| formula | system | theory | remark | E_des (both gaseous products together) [eV] |
|---|---|---|---|---|
| α-quartz SiO2(10-10) with 7.6 vicinal silanols per nm² | etch step (*O)SiF3 + HF(g) + NH3(g) → *OH + NH3(g) + SiF4(g) (HF breaking the last Si-O back bond, with NH3 as the proton's relay; once the site has reacted with 2 HF), 1.31 nm² cell | r2SCAN+rVV10 | not checked against measurements; a better way to the gas may need less | 1.18 |